## trigonal ZrSe2O6 [P-3m1], (0001) in-plane biaxial strain of -3%
HSE06+D3 results
remark: doubtful: it relaxed to a cell whose proportions differ from the given one's by over 8%
electron effective mass: 0.76 m_e

## C4H12F4O2Se2Sn2 [P-1], at 4 GPa
r2SCAN+D3(BJ) results
remark: doubtful: two programs disagree under rVV10
shortest distance from F to its first shell of neighbours: 2.042 Å

## rhombohedral Sc2CoO [R-3m], uniaxial strain ε = -1% along [0001]
r2SCAN+rVV10 results
density of states within about 0.2 eV of the Fermi level: 0.676 states/eV per atom
mean Fermi velocity: 3.085 10⁵ m/s
energy relative to the unstrained cell: 0.827 meV/atom
uniaxial stress, positive in tension: -2.178 GPa

## orthorhombic CoMn5 [Amm2]
HSE results
volume: 10.0 Å³/atom